Ta/N co-doped BaZrO3 perovskite (1 Ta replacing Zr and 1 N replacing O per 8 f.u.), minimum-energy configuration among those sampled, fully optimized, P4 symmetry, a ≤ b ≤ c in pseudocubic notation; r2SCAN+rVV10 (remark: not checked against measurements; its symmetry isn't settled); a-axis lattice constant 4.177 Å; b 4.177 Å; c-axis lattice constant 4.197 Å; cell volume divided by the number of formula units 73.24 Å^3; average M–X–M angle between connected octahedra 178.3 deg
Ru2Si [Pnma], added Ru atom, occupying a Si site after displacing its Si atom; r2SCAN + defect scattering theory (remark: not checked against measurements; less reliable, as a host atom has left its site; may depend on the cell's size); direction-averaged residual resistivity per atomic percent in the dilute limit 112 μΩ cm per at.%; specific residual resistivity along the a axis (dilute limit) 147 μΩ cm per at.%; b-axis residual resistivity per atomic percent in the dilute limit 65.5 μΩ cm per at.%; out-of-plane (c-axis) residual resistivity per at.%, dilute limit 124 μΩ cm per at.%